Formula	Space group	System	Method	Remark	Result
β-silicon nitride	P6₃/m	Se_{N} defect, ground-state structure at each charge state q	hybrid DFT (HSE06)	not checked against measurements	lowest principal value of the elastic dipole tensor for q = -3, EF = E_VBM (positive = expansive) -5.7 eV; median eigenvalue of Pij for q = -3 and EF = Ev (positive = lattice expansion) 1.1 eV; maximum eigenvalue of the elastic dipole tensor Pij for q = -3 and EF = E_VBM (positive = expansive) 24.7 eV
diamond cubic silicon	Fd-3m	nearest-neighbor Cuᵢ–Zn_{Si} pair, ground-state structure at each charge state q	hybrid DFT (HSE06)	the spin is unsure	lowest principal value of the elastic dipole tensor for q = +1, EF = E_VBM (positive = expansive) 2.4 eV; median eigenvalue of Pij for q = +1 and EF = Ev (positive = lattice expansion) 2.4 eV; maximum eigenvalue of the elastic dipole tensor Pij for q = +1 and EF = E_VBM (positive = expansive) 12.3 eV
BN	F-43m	vacancy of B next to a vacancy of N, in its lowest form at each charge	DD-r2SCAN	not checked against measurements	lowest principal value of the elastic dipole tensor for q = -1, EF = E_VBM (positive = expansive) -9.0 eV; median eigenvalue of Pij for q = -1 and EF = Ev (positive = lattice expansion) -0.2 eV; maximum eigenvalue of the elastic dipole tensor Pij for q = -1 and EF = E_VBM (positive = expansive) 1.9 eV
wurtzite aluminum nitride	P6₃mc	nearest-neighbor Va_{N}–Va_{Al} pair, ground-state structure at each charge state q	DD-r2SCAN	not checked against measurements	lowest principal value of the elastic dipole tensor for q = -2, EF = E_VBM (positive = expansive) -12.8 eV; median eigenvalue of Pij for q = -2 and EF = Ev (positive = lattice expansion) 9.9 eV; maximum eigenvalue of the elastic dipole tensor Pij for q = -2 and EF = E_VBM (positive = expansive) 13.0 eV
cubic Rh (rhodium)	Fm-3m	nearest-neighbor Va_{Rh}–Ga_{Rh} pair, lowest-energy state along the hop path	DFT-PBEsol	this method missed its lab check	lowest principal value of the force dipole tensor (positive when it dilates the crystal) -8.1 eV; second-largest principal component of the elastic dipole tensor (positive if the defect expands the lattice) -7.9 eV; largest eigenvalue of the defect force-dipole tensor (positive when the defect expands the lattice) -7.7 eV
monoclinic zirconia	P2₁/c	Os_{Zr} defect, ground-state structure at each charge state q	hybrid DFT (HSE06)	the supercell may bias an open shell's anisotropy; not checked against measurements	P_min (q = 0), lowest principal value of the elastic dipole tensor Pij (P > 0 for expansion) -9.1 eV; second-largest principal component of the elastic dipole tensor for charge state 0 (positive if the defect expands the lattice) -1.7 eV; largest principal value of the elastic dipole tensor in charge state 0 (positive for lattice expansion) 2.9 eV
monoclinic HfO2	P21/c	S on O's site, in its lowest form at each charge	DFT (r2SCAN)	the supercell may bias an open shell's anisotropy; not checked against measurements	lowest principal value of the elastic dipole tensor for q = -1, EF = E_VBM (positive = expansive) 1.0 eV; median eigenvalue of Pij for q = -1 and EF = Ev (positive = lattice expansion) 10.2 eV; maximum eigenvalue of the elastic dipole tensor Pij for q = -1 and EF = E_VBM (positive = expansive) 23.0 eV
α-alumina	R-3c	nearest-neighbor Oᵢ–Si_{Al} pair, ground-state structure at each charge state q	DD-r2SCAN	not checked against measurements	lowest principal value of the elastic dipole tensor for q = -1, EF = E_VBM (positive = expansive) 0.0 eV; median eigenvalue of Pij for q = -1 and EF = Ev (positive = lattice expansion) 16.9 eV; maximum eigenvalue of the elastic dipole tensor Pij for q = -1 and EF = E_VBM (positive = expansive) 21.6 eV
InGaZnO4	P2/m	W on In's site, with its cations ordered, in its lowest form at each charge	DFT (r2SCAN)	the supercell may bias an open shell's anisotropy; not checked against measurements	lowest principal value of the elastic dipole tensor for q = +2, EF = E_VBM (positive = expansive) -4.7 eV; median eigenvalue of Pij for q = +2 and EF = Ev (positive = lattice expansion) -0.8 eV; maximum eigenvalue of the elastic dipole tensor Pij for q = +2 and EF = E_VBM (positive = expansive) 9.9 eV
wurtzite gallium nitride	-	nearest-neighbor B_{Ga}–As_{N} pair, ground-state structure at each charge state q	DD-r2SCAN	not checked against measurements	lowest principal value of the elastic dipole tensor for q = +2, EF = E_VBM (positive = expansive) 2.3 eV; median eigenvalue of Pij for q = +2 and EF = Ev (positive = lattice expansion) 9.2 eV; maximum eigenvalue of the elastic dipole tensor Pij for q = +2 and EF = E_VBM (positive = expansive) 19.7 eV
zinc-blende SiGe	F-43m	Niᵢ defect, ordered alloy, at the energy minimum of the migration path	hybrid DFT (HSE06)	not checked against measurements	P_min (q = 0), lowest principal value of the elastic dipole tensor Pij (P > 0 for expansion) 2.2 eV; second-largest principal component of the elastic dipole tensor for charge state 0 (positive if the defect expands the lattice) 2.2 eV; largest principal value of the elastic dipole tensor in charge state 0 (positive for lattice expansion) 4.3 eV
monoclinic HfZrO₄ (HZO)	Pc	Hᵢ defect, ordered alloy, at the energy minimum of the migration path	DFT-PBEsol	a rival form or path lies close; not checked against measurements	lowest principal value of the elastic dipole tensor for q = +1, EF = E_VBM (positive = expansive) -2.1 eV; median eigenvalue of Pij for q = +1 and EF = Ev (positive = lattice expansion) 2.7 eV; maximum eigenvalue of the elastic dipole tensor Pij for q = +1 and EF = E_VBM (positive = expansive) 5.0 eV
CuAu-I ordered GaInAs₂	P-4m2	Mgᵢ defect, ordered alloy, at the energy minimum of the migration path	hybrid DFT (HSE06)	a rival form or path lies close; not checked against measurements	lowest principal value of the elastic dipole tensor for q = +2, EF = E_VBM (positive = expansive) 6.1 eV; median eigenvalue of Pij for q = +2 and EF = Ev (positive = lattice expansion) 10.4 eV; maximum eigenvalue of the elastic dipole tensor Pij for q = +2 and EF = E_VBM (positive = expansive) 10.4 eV
MnP-type nickel monosilicide	-	Si_{Ni} defect	RPBE	not checked against measurements	lowest principal value of the force dipole tensor (positive when it dilates the crystal) 3.4 eV; second-largest principal component of the elastic dipole tensor (positive if the defect expands the lattice) 5.5 eV; largest eigenvalue of the defect force-dipole tensor (positive when the defect expands the lattice) 9.7 eV
quartz (silica)	P3₂21	Hg_{Si} defect, ground-state structure at each charge state q	DFT (r2SCAN)	a doubtful state; depends on the cell's size; not checked against measurements	P_min (q = 0), lowest principal value of the elastic dipole tensor Pij (P > 0 for expansion) -7.8 eV; second-largest principal component of the elastic dipole tensor for charge state 0 (positive if the defect expands the lattice) 12.1 eV; largest principal value of the elastic dipole tensor in charge state 0 (positive for lattice expansion) 22.7 eV
4H-SiC	P63mc	B on Si's site next to a vacancy of C, in its lowest form at each charge	DFT (r2SCAN)	not checked against measurements	P_min (q = 0), lowest principal value of the elastic dipole tensor Pij (P > 0 for expansion) -21.3 eV; second-largest principal component of the elastic dipole tensor for charge state 0 (positive if the defect expands the lattice) -6.1 eV; largest principal value of the elastic dipole tensor in charge state 0 (positive for lattice expansion) 0.5 eV
bixbyite indium oxide	-	Auᵢ defect, lowest-energy state along the hop path	DFT-PBEsol	not checked against measurements	lowest principal value of the elastic dipole tensor for q = +1, EF = E_VBM (positive = expansive) 11.9 eV; median eigenvalue of Pij for q = +1 and EF = Ev (positive = lattice expansion) 19.9 eV; maximum eigenvalue of the elastic dipole tensor Pij for q = +1 and EF = E_VBM (positive = expansive) 23.5 eV
rutile SnO2	P42/mnm	interstitial Cu, in the lowest form on its migration path	DFT (r2SCAN)	the supercell may bias an open shell's anisotropy; not checked against measurements	lowest principal value of the elastic dipole tensor for q = +2, EF = E_VBM (positive = expansive) 6.2 eV; median eigenvalue of Pij for q = +2 and EF = Ev (positive = lattice expansion) 9.8 eV; maximum eigenvalue of the elastic dipole tensor Pij for q = +2 and EF = E_VBM (positive = expansive) 14.1 eV
bcc tungsten	-	nearest-neighbor Va_{W}–Al_{W} pair, lowest-energy state along the hop path	DFT-PBEsol	this method missed its lab check	lowest principal value of the force dipole tensor (positive when it dilates the crystal) -15.5 eV; second-largest principal component of the elastic dipole tensor (positive if the defect expands the lattice) -11.6 eV; largest eigenvalue of the defect force-dipole tensor (positive when the defect expands the lattice) -11.6 eV
α-titanium	P6₃/mmc	nearest-neighbor Va_{Ti}–Mg_{Ti} pair, lowest-energy state along the hop path	RPBE	a rival form or path lies close; the same calculation in PBEsol missed its lab check	lowest principal value of the force dipole tensor (positive when it dilates the crystal) -3.4 eV; second-largest principal component of the elastic dipole tensor (positive if the defect expands the lattice) -1.3 eV; largest eigenvalue of the defect force-dipole tensor (positive when the defect expands the lattice) -1.2 eV
tetragonal HfSiO₄ (hafnium silicate)	I4₁/amd	Hᵢ defect, lowest-energy state along the hop path	hybrid DFT (HSE06)	not checked against measurements	lowest principal value of the elastic dipole tensor for q = -1, EF = E_VBM (positive = expansive) -2.8 eV; median eigenvalue of Pij for q = -1 and EF = Ev (positive = lattice expansion) 4.5 eV; maximum eigenvalue of the elastic dipole tensor Pij for q = -1 and EF = E_VBM (positive = expansive) 13.6 eV
θ-copper dialuminide	-	Mg_{Cu} defect	DFT (r2SCAN)	not checked against measurements	lowest principal value of the force dipole tensor (positive when it dilates the crystal) 8.3 eV; second-largest principal component of the elastic dipole tensor (positive if the defect expands the lattice) 8.3 eV; largest eigenvalue of the defect force-dipole tensor (positive when the defect expands the lattice) 9.6 eV
beta-Ga2O3	C2/m	Mg on Ga's site, in its lowest form at each charge	hybrid DFT (HSE06)	the supercell may bias an open shell's anisotropy; not checked against measurements	P_min (q = 0), lowest principal value of the elastic dipole tensor Pij (P > 0 for expansion) 3.1 eV; second-largest principal component of the elastic dipole tensor for charge state 0 (positive if the defect expands the lattice) 5.0 eV; largest principal value of the elastic dipole tensor in charge state 0 (positive for lattice expansion) 6.0 eV
sinoite (disilicon dinitride oxide)	-	Tiᵢ defect, lowest-energy state along the hop path	DFT-PBEsol	a rival form or path lies close; the supercell may bias an open shell's anisotropy; not checked against measurements	lowest principal value of the elastic dipole tensor for q = +2, EF = E_VBM (positive = expansive) -12.2 eV; median eigenvalue of Pij for q = +2 and EF = Ev (positive = lattice expansion) -6.9 eV; maximum eigenvalue of the elastic dipole tensor Pij for q = +2 and EF = E_VBM (positive = expansive) -2.4 eV
zinc-blende gallium arsenide	-	nearest-neighbor Hᵢ–As_{Ga} pair, ground-state structure at each charge state q	hybrid DFT (HSE06)	-	lowest principal value of the elastic dipole tensor for q = -1, EF = E_VBM (positive = expansive) 6.0 eV; median eigenvalue of Pij for q = -1 and EF = Ev (positive = lattice expansion) 6.0 eV; maximum eigenvalue of the elastic dipole tensor Pij for q = -1 and EF = E_VBM (positive = expansive) 7.2 eV
ε-cobalt monosilicide	-	S_{Co} defect	RPBE	not checked against measurements	lowest principal value of the force dipole tensor (positive when it dilates the crystal) 9.8 eV; second-largest principal component of the elastic dipole tensor (positive if the defect expands the lattice) 12.7 eV; largest eigenvalue of the defect force-dipole tensor (positive when the defect expands the lattice) 15.5 eV
C	Fd-3m	interstitial Cl, in the lowest form on its migration path	DFT (r2SCAN)	this method missed its lab check	lowest principal value of the elastic dipole tensor for q = +1, EF = E_VBM (positive = expansive) 24.8 eV; median eigenvalue of Pij for q = +1 and EF = Ev (positive = lattice expansion) 36.0 eV; maximum eigenvalue of the elastic dipole tensor Pij for q = +1 and EF = E_VBM (positive = expansive) 95.7 eV
L12 scandium trialuminide	-	Mn_{Al} defect	RPBE	not checked against measurements	lowest principal value of the force dipole tensor (positive when it dilates the crystal) -0.4 eV; second-largest principal component of the elastic dipole tensor (positive if the defect expands the lattice) -0.4 eV; largest eigenvalue of the defect force-dipole tensor (positive when the defect expands the lattice) -0.2 eV
α-cobalt	-	Sb_{Co} defect	RPBE	this method missed its lab check	lowest principal value of the force dipole tensor (positive when it dilates the crystal) 10.3 eV; second-largest principal component of the elastic dipole tensor (positive if the defect expands the lattice) 10.3 eV; largest eigenvalue of the defect force-dipole tensor (positive when the defect expands the lattice) 11.2 eV
hexagonal La2O3	P-3m1	interstitial O, in its lowest form at each charge	DFT (r2SCAN)	not checked against measurements	lowest principal value of the elastic dipole tensor for q = -2, EF = E_VBM (positive = expansive) 3.2 eV; median eigenvalue of Pij for q = -2 and EF = Ev (positive = lattice expansion) 12.5 eV; maximum eigenvalue of the elastic dipole tensor Pij for q = -2 and EF = E_VBM (positive = expansive) 12.5 eV
bixbyite scandium oxide	-	nearest-neighbor Va_{Sc}–Va_{O} pair, ground-state structure at each charge state q	DFT (r2SCAN)	not checked against measurements	lowest principal value of the elastic dipole tensor for q = -3, EF = E_VBM (positive = expansive) 7.1 eV; median eigenvalue of Pij for q = -3 and EF = Ev (positive = lattice expansion) 7.6 eV; maximum eigenvalue of the elastic dipole tensor Pij for q = -3 and EF = E_VBM (positive = expansive) 15.3 eV